Computed values

Crystal & Symmetry & Theory & Volume [Å³ per atom] \\
\hline
Al4 P3 Sb1 & P-43m & PET-OMAD-S (machine-learned potential) & 22.4 \\